Task: estimate the DD-PBE0 on HSE06 geometries result for an Y–Zr defect pair (YHf–ZrHf) in hafnium dioxide (HfO2) in Pca21 (charge 0, spin 1/2, about C1 symmetry, nucleus: Hf with 7 O at 2.08 to 2.21 Å, 2.13 Å from the atom with the most spin) (remark: the electron may be partly the host's own; the isotropic part lacks core polarization).
Answer: ¹⁷⁷Hf isotropic hyperfine parameter a_iso -15.9 MHz and dipolar ¹⁷⁷Hf hyperfine coupling constant T (A∥ = a_iso + 2T) -0.52 MHz